HSE06 run on NbMo3 (Fm-3m), (110) surface, 8.9 Å film (remark: doubtful: it includes the strain energy of another functional's geometry) finished: surface energy = 3.10 J/m²
PET-OMat-S (machine-learned potential) run on monoclinic ordered InP0.5Sb0.5 (Cm), (010) face, d_slab = 6.6 Å finished: surface energy = 0.43 J/m²
MS-PBEl run on tetragonal Pt5Ag (P4/mmm), (110) face, d_slab = 3.9 Å (remark: doubtful: it includes the strain energy of another functional's geometry) finished: surface energy = 1.96 J/m²
r²SCAN run on monoclinic Ba4SbI5 (C2/m), (010) face, d_slab = 10.1 Å finished: surface energy = 0.33 J/m²
SG4 run on tetragonal SrZnCl4 (I41/a), (001) face, d_slab = 14.3 Å (remark: doubtful: it includes the strain energy of another functional's geometry) finished: surface energy = 0.17 J/m²
r²SCAN run on vacancy-ordered double perovskite Rb2PdI6, (111) face, d_slab = 6.4 Å finished: surface energy = 0.08 J/m²
HSE06 run on tetragonal MgW4Ir5 (P4/mmm), (110) face, d_slab = 3.9 Å (remark: doubtful: it includes the strain energy of another functional's geometry) finished: surface energy = 3.27 J/m²
CHGNet 0.3.0 (machine-learned potential) run on TaMo (I4/mmm), (110) surface, 8.0 Å film finished: surface energy = 2.28 J/m²